Calculated properties

formula & space group & system & method & remark & result & observed \\
\hline
zincblende GaP & F$\bar{4}$3m, #216 & Ni$_{Ga}$, total spin moment of 2 μB in the -1 charge state and 1 μB in the -2 charge state & DD-r2SCAN & - & (-/2-) thermodynamic transition level above the valence band edge 1.71 eV; (-/2-) thermodynamic transition level below the conduction band edge 0.64 eV & GaP (F-43m): defect level above the valence band 0.62 eV (for Ni, acceptor, Ni3+/Ni2+, Ga site, optical threshold, photoconductivity onset), defect level below the conduction band 0.82 eV (for Ni, second acceptor, substitutional, DLTS and transient capacitance) \\
amorphous SiO$_{2}$/amorphous InGaZnO$_{4}$ heterostructure & - & O atom (bonded to 2 Ga at 1.85 to 1.86 Å and 1 In at 2.20 Å; 2.5 Å from the defect's centre; 2.4 Å into the amorphous InGaZnO4 from the interface) at an O vacancy with 2 N in place of 2 O beside it (charge +2; 1.1 Å into the amorphous InGaZnO4 from the interface) in a stack & HSE06 & one small model of the interface; includes a wider rearrangement of the stack; an unsure alignment & O IAO charge (ground state) -0.80 e & - \\
β-Ga$_{2}$O$_{3}$ & C2/m, #12 & Ca$_{Ga}$-v$_{O}$, charge 0, spin 1/2, on the O site with 3 Ga at a mean 1.91 Å and the Ga site with 6 O at a mean 2.00 Å, about C1 symmetry, nucleus: O with 3 Ga at 1.85 to 1.97 Å, 1.85 Å from the atom with the most spin & PBEsol on HSE06 geometries & this charge is never the stable one & isotropic part of the ¹⁷O hyperfine tensor -56.1 MHz; electron–nuclear dipolar coupling constant T for ¹⁷O (A∥ = A$_{iso}$ + 2T) -10.1 MHz; C$_{Q}$(¹⁷O) 6.46 MHz; site spin magnetisation (Voronoi-cell integration) 0.067 electrons & - \\
reaction NiCp(NO)(g) + SiCl4(g) + 5 H2(g) → NiSi(s) + CpH(g) + 4 HCl(g) + NH3(g) + H2O(g) & - & - & r2SCAN+rVV10//rev-vdW-DF2 & this method missed its lab check, putting depositions too far uphill & reaction energy without zero-point or thermal corrections -1.45 eV; ΔG$_{rxn}$ (200 °C, each gas at 1 bar) -1.36 eV; ΔG$_{rxn}$ (300 °C, each gas at 1 bar) -1.45 eV; ΔG$_{rxn}$ (400 °C, each gas at 1 bar) -1.53 eV & - \\
clean Pt(111) & - & ordered monolayer of the phosphonic acid C12H27O3P (R-PO(OH)2 → RPO3* + H2, R = dodecyl), molecules packed at 4.28 per nm², 2 to a cell & r2SCAN+rVV10 on rev-vdW-DF2 geometries & this kind of calculation missed its lab check; such changes were mostly too negative & work function difference (coated minus uncoated) -1.45 eV & - \\
Ta substituting for Ru at the coincidence interface of RuAl(110) with Ti-terminated TiN(111) & - & one solute atom per 1.64 nm², matched at 13:21 surface cells, rotated by 11.3°, TiN strained by 1.7% and -1.2% & RPBE & not checked against measurements; an idealized interface, with no sites tried inside the TiN & segregation energy at the most stable site, relative to a substitutional site in bulk RuAl (negative = favorable segregation) 0.09 eV & - \\
amorphous In-Ga-Zn oxide (In:Ga:Zn = 1:1:4) & - & Zn atom (bonded to 4 O; 2.54 Å from the defect) at interstitial H (charge -1; as a hydroxyl; nearest metals Zn at 2.3 Å, Zn at 2.5 Å, Zn at 2.5 Å, Zn at 2.6 Å and Zn at 2.9 Å) & r2SCAN & not checked against measurements; a learned potential made the glass; metals trap two of the electrons, and in HSE06 such forms are almost never as stable as charge +1; includes a lasting rearrangement of the glass; without the cell's charged background, about 0.2 eV higher per unit of positive charge; with the core hole its sign may differ & initial-state ΔBE(Zn 1s) vs. the Zn mean in the defect-free film 0.26 eV; initial-state contribution to the Zn 1s binding energy shift, referenced to the same atom with no defect present 0.06 eV & - \\
C & Fd-3m & Mg on C's site next to interstitial H, charge 0, spin 1/2, about Cs symmetry, nucleus: Mg with 1 H at 1.56 Å and 10 C at 1.80 to 2.49 Å, part of the defect, 1.8 Å from the atom with the most spin & HSE06 & the isotropic part lacks core polarization & smallest-magnitude principal value of the ²⁵Mg hyperfine tensor 0.73 MHz; ²⁵Mg principal hyperfine coupling constant of intermediate magnitude 22.9 MHz; principal value of A(²⁵Mg) with the greatest magnitude 23.2 MHz & - \\
4H-SiC & - & S$_{C}$-v$_{Si}$, ground-state configuration in each charge state & HSE06 & the spin is unsure; not checked against measurements & lowest principal value of the defect elastic dipole, q = +1, Fermi energy at the valence-band maximum (expansion positive) 8.3 eV; middle eigenvalue of the elastic dipole tensor, charge state +1, E$_{F}$ at the valence band maximum (positive for lattice expansion) 13.1 eV; maximum principal elastic dipole, charge +1, E$_{F}$ − E$_{VBM}$ = 0 (positive for expansion) 14.6 eV & - \\
alpha-cristobalite SiO$_{2}$ (101) surface carrying 4.9 × 10¹⁴ single silanols/cm² & - & band of the Si-O stretch of OH bonded to Si (mixed with the motion of the slab's own bonds; bend of OH bonded to Si; the higher in wavenumber of 2 such; 5 modes per cell) at the reacting site before the step Sn-O-H* + HfCl4 → Sn-O-HfCl3* + HCl (earlier: SnCl4 binds at O-H and loses Cl as HCl, then H2O replaces the grafted group's Cl with OH, releasing HCl (three times)), computational cell 1.6 nm² in area & PBEsol & not checked against measurements; rough, from few k-points & total in-plane IR intensity per cell (both components added) 470 km/mol & - \\
amorphous oxide with a metal composition of In:Ga:Zn = 3:2:1 & - & O atom (bonded to 2 In and 2 Ga; 3.99 Å from the defect) at an O vacancy (charge 0; the missing O was bonded to 2 In and 2 Ga; nearest metals Ga at 1.7 Å, Ga at 1.8 Å, In at 2.0 Å, In at 2.4 Å and In at 3.5 Å) & LAK on r2SCAN geometries & such values missed their lab check; a learned potential made the glass; includes a lasting rearrangement of the glass & C_Q(¹⁷O) -2.59 MHz & - \\
borophosphosilicate glass with three B and two P to 14 Si (modelled as Si28B6P4O75) & - & reaction Si-O + HCl → Si-Cl + H-O of one molecule with one Si-O bond, at one 1.6 Å bond picked for a low product, with the attacked Si bonded to 4 O, and the leaving O to 1 B and 1 Si at an angle of 140° to the bond & r2SCAN+rVV10 & the glass is a bond-switching model; rough, as the saddle's unstable mode wasn't resolved & ZPE correction to the barrier measured from the separated reactants (free gas and empty glass) 0.11 eV & - \\
amorphous oxide with a metal composition of In:Ga:Zn = 3:1:2 & - & In atom (bonded to 6 O; 3.63 Å from the defect) at an O vacancy with one H 3.6 Å away (charge -1; as H on metal; the missing O was bonded to 3 In and 1 Ga; the metals nearest to the vacant site are Zn at 1.5 Å, Ga at 1.6 Å, In at 2.5 Å, Zn at 2.8 Å and Zn at 3.5 Å) & r2SCAN & such values missed their lab check, which had only other elements; a learned potential made the glass; it may ionize in a larger cell; metals trap two of the electrons, and in HSE06 such forms are almost never as stable as charge +1 & indium-115 quadrupolar coupling C_Q -174 MHz; EFG asymmetry parameter η 0.20 & - \\
beta-Si$_{3}$N$_{4}$ & - & C$_{Si}$-Ti$_{Si}$, charge +1, spin 1/2, about C1 symmetry, nucleus: N with 3 Si at 1.73 Å, 2.8 Å from the atom with the most spin & HSE06 & - & isotropic ¹⁴N hfcc 1.50 MHz; ¹⁴N anisotropic hyperfine constant b (A∥ = a + 2b) 1.18 MHz; e²Qq/h (¹⁴N) -2.31 MHz; EFG asymmetry parameter η 0.08; site spin magnetisation (Voronoi-cell integration) 0.017 electrons; s-orbital spin population in the atom's PAW sphere 0.001 electrons & - \\
h-BN & P63/mmc & C on N's site next to Si on B's site, at the measured lattice, charge +1, spin 1/2, about Cs symmetry, nucleus: C with 2 B at 1.51 Å and 1 Si at 1.74 Å, part of the defect and with the most spin & r2SCAN on HSE06 geometries & - & site spin magnetisation (Voronoi-cell integration) 0.641 electrons & - \\
fluorine interstitial (F_i) in amorphous Ga-Zn oxide with Ga:Zn = 5:1 & - & site where it relaxes to a fluoride ion in charge state -1, F coordinated to two Ga atoms at 1.96 and 2.03 Å, E$_{F}$ at the CBM, relative to ½F$_{2}$ & r2SCAN & a learned potential made the glass; not checked against measurements; one site in one model; includes a lasting rearrangement of the glass & E^f (q = -1) -3.36 eV & - \\
magnesium zinc oxide (MgZnO$_{2}$) & Pmc2$_{1}$, #26 & W$_{Zn}$, chemically ordered alloy & HSE06 & - & zero-phonon line energy E$_{ZPL}$ for capture of a hole by the defect with charge +2 2.02 eV; E$_{rel}$ (h⁺ capture at q = +2) 1.13 eV; mean phonon energy E$_{ph}$ for capture of a hole by the +2 charge state 76 meV; HR factor S, lower limit (h⁺ capture, charge state +2) 14.8; classical barrier for nonradiative hole capture in charge state +2 0.17 eV; PL band maximum ħω_max for radiative capture of a VBM hole in charge state +2 0.88 eV & - \\
hydroxyl-covered monoclinic ZrO$_{2}$($\bar{1}$11) with a bridging OH density of 4.5 × 10¹⁴ cm⁻² & - & Zr atom (in Br3Zr; bonded to 3 Br, and to 3 O of the surface) of the adsorbed product of the step O-H* + ZrBr4 → O-ZrBr3* + HBr, surface concentration Γ = 0.75 nm⁻² & r2SCAN ΔSCF on r2SCAN+rVV10 geometries & not checked against measurements; the product may have lower forms; less sure for a transition metal in a compound & Zr 3d5/2 XPS peak shift in binding energy, referenced to Zr with 4 bonded Br neighbours in ZrBr$_{4}$ vapour -2.36 eV; Zr 3d5/2 initial-state shift vs. Zr bound to 4 Br in ZrBr$_{4}$(g) -1.41 eV; screening contribution to the Zr 3d5/2 binding energy shift with respect to Zr bound to 4 Br atoms in gaseous ZrBr$_{4}$ -0.95 eV & - \\
wurtzite AlN & P6$_{3}$mc, #186 & C$_{N}$-Ca$_{Al}$, charge -1, spin 1/2, about C3v symmetry, nucleus: Al with 3 N at 1.89 to 1.90 Å and 1 C at 1.92 Å, 1.92 Å from the atom with the most spin, mean of 3 alike & HSE06 & the isotropic part lacks core polarization & ²⁷Al principal hyperfine constant A$_{ii}$ (smallest in magnitude) -30.6 MHz; ²⁷Al principal hyperfine constant A$_{ii}$ (middle in magnitude) -33.8 MHz; largest-magnitude principal component of A(²⁷Al) -34.4 MHz & - \\
Rh substituting for one Ni atom 3.4 Å beneath the (100) surface of ferromagnetic Ni & - & - & BEEF-vdW on rescaled rev-vdW-DF2 geometries & the same calculation in rev-vdW-DF2 missed its lab check on pure metals & substitution energy ΔE$_{sub}$ (Rh source: solid Rh, Ni sink: bulk ferromagnetic Ni) 0.11 eV; segregation energy relative to the equivalent site 5.2 Å below the surface (negative if this site is favored) 0.00 eV & - \\
alpha-BeO & - & Ta$_{i}$, growth conditions chosen to minimise the dopant's formation energy, Ta chemical potential 0 eV referenced to the element & r2SCAN with HSE06 band edges & a lower state may be missing; the guest may have taken a host atom's site; not checked against measurements & E$_{f}$(q = +1, E$_{F}$ = E$_{VBM}$) 8.80 eV & - \\
tantalum nitride (Ta$_{4}$N$_{5}$) & I4/m, #87 & fluorine diffusing interstitially, on the way F takes a site of N and pushes that atom out, at the highest saddle for diffusion along [001], F next to 2 Ta and 2 N & r2SCAN & rough, from a coarse k-mesh & Ω$_{rel}$ 18.0 Å3 & - \\
a 2-atom Au cluster on hydroxylated monoclinic HfO2(-111), with 2.3 terminal OH and 2.3 bridging OH per nm² & - & lowest form found, unreacted with the surface & PBEsol & the same calculation in r2SCAN+rVV10 missed its lab check & binding energy per atom relative to isolated adatoms (positive = bound) 1.36 eV; dissociation energy for loss of one atom as an isolated adatom 2.73 eV; E$_{form}$ per atom (vs. bulk metal) 1.35 eV; binding energy per atom relative to free atoms (positive = bound) 2.39 eV & - \\
water-mediated, AcOH-assisted scission of the Si–N bond in Si(NHSiH$_{3}$)$_{2}$F–NHSiH$_{3}$ (silicon nitride cluster model) in aqueous solution & - & microsolvated by 3 extra waters, 1 mol/L etchant, associative route & ωB97M-V/C-PCM//B3LYP-D4 & this method missed its lab check & ΔG‡ of TS4 (Si–N bond scission) measured from the separated reactants at 25 °C 25.5 kJ mol⁻¹; Gibbs free energy of the product complex relative to the separated reactants at 25 °C 3.0 kJ mol⁻¹ & - \\